First-principles data

| compound | case | functional | remark | result |
|---|---|---|---|---|
| amorphous InGaZnO4 of low density (5.53 g/cm³) | O atom (neighbours Ga at 1.82 Å (which has 4 O), Ga at 1.89 Å (3 O), In at 2.06 Å (5 O); 3.01 Å from the defect) at an O vacancy (charge 0; the missing O was bonded to 2 In, 1 Ga and 1 Zn; nearest metals Ga at 1.4 Å, Zn at 1.6 Å, In at 2.5 Å, In at 2.9 Å and Ga at 3.1 Å), 1 eV broadening, energy scale calibrated to ZnO's measured peak | LAK with a full core hole on r²SCAN geometries | such values missed their lab check; a learned potential made the glass | X-ray absorption onset E_onset at the O K edge (0.25 Mb criterion) 532.29 eV; absorption-weighted mean photon energy ⟨E⟩ at the O K edge from 528 to 548 eV 538.59 eV; oxygen K-shell absorption peak energy E_p (only peak) 535.0 eV |
| amorphous In-Ga-Zn-O (In:Ga:Zn = 4:1:1) | O atom (neighbours Ga at 1.89 Å (which has 4 O), Zn at 2.08 Å (4 O), In at 2.14 Å (6 O), In at 2.40 Å (6 O)), defect-free, quenched sample 3, 1 eV broadening, energy scale calibrated to ZnO's measured peak | LAK with a full core hole on r²SCAN geometries | such values missed their lab check; a learned potential made the glass | X-ray absorption onset E_onset at the O K edge (0.25 Mb criterion) 532.37 eV; absorption-weighted mean photon energy ⟨E⟩ at the O K edge from 528 to 548 eV 538.11 eV; O K-edge XAS peak position (1st of 2 peaks) 534.4 eV; O K-edge absorption peak energy (2nd of 2 peaks) 540.6 eV |
| amorphous In-Ga-Zn oxide (In:Ga:Zn = 4:2:3) | mean spectrum of 8 random O atoms, defect-free, quenched sample 3, 1 eV broadening, energy scale calibrated to ZnO's measured peak | LAK with a full core hole on r²SCAN geometries | such values missed their lab check; a learned potential made the glass | X-ray absorption onset E_onset at the O K edge (0.25 Mb criterion) 532.01 eV; absorption-weighted mean photon energy ⟨E⟩ at the O K edge from 528 to 548 eV 538.48 eV; oxygen K-shell absorption peak energy E_p (only peak) 534.5 eV |
| amorphous In-Ga-Zn-O (In:Ga:Zn = 3:1:2) | O atom (neighbours Zn at 1.83 Å (which has 3 O), In at 2.09 Å (5 O), In at 2.11 Å (6 O); 2.98 Å from the defect) at an O vacancy (charge +2; the missing O was bonded to 2 In and 2 Zn; nearest metals Zn at 1.9 Å, In at 2.2 Å, In at 2.3 Å, Zn at 2.5 Å and In at 3.6 Å), 1 eV broadening, energy scale calibrated to ZnO's measured peak | r²SCAN with a full core hole | such values missed their lab check; a learned potential made the glass | X-ray absorption onset E_onset at the O K edge (0.25 Mb criterion) 531.77 eV; absorption-weighted mean photon energy ⟨E⟩ at the O K edge from 528 to 548 eV 538.52 eV; O K-edge XAS peak position (1st of 5 peaks) 533.5 eV; O K-edge absorption peak energy (2nd of 5 peaks) 537.8 eV; photon energy at the 3rd of 5 O K-edge absorption maxima 539.9 eV; E_peak (O K-edge XAS, peak 4 of 5) 542.8 eV |
| amorphous In-Ga-Zn-O (In:Ga:Zn = 1:1:2) | O atom (of a hydroxyl; neighbours Ga at 1.87 Å (which has 4 O), Zn at 1.93 Å (4 O); H at 1.012 Å; 1.01 Å from the defect) at interstitial H (charge +1; as a hydroxyl; nearest metals Zn at 2.3 Å, Ga at 2.4 Å, Ga at 2.7 Å, Zn at 2.9 Å and Zn at 3.1 Å), 1 eV broadening, energy scale calibrated to ZnO's measured peak | LAK with a full core hole on r²SCAN geometries | such values missed their lab check; a learned potential made the glass; includes a lasting rearrangement of the glass | X-ray absorption onset E_onset at the O K edge (0.25 Mb criterion) 533.72 eV; absorption-weighted mean photon energy ⟨E⟩ at the O K edge from 528 to 548 eV 539.67 eV; O K-edge XAS peak position (1st of 2 peaks) 535.8 eV; O K-edge absorption peak energy (2nd of 2 peaks) 538.6 eV |